DFT results

Q: What does r²SCAN+rVV10 give for the reaction [C2H3O2]* + WF6 → F* + [C2H3O2]WF5 at a full inhibitor layer of acetic acid (bound by AcOH + OH* → C2H3O2* + H2O; 3.4 per nm²), less one molecule per cell, on amorphous SiO2 with 4.1 OH per nm² (1.45 nm² cell) (remark: not checked against measurements; an unconfirmed saddle; one patch of a glass that a learned potential made; the slab has a lower form)?
A: The transition-state energy (relative to the separated reactants) is 0.17 eV and the activation barrier (from the adsorbed state) is 0.57 eV.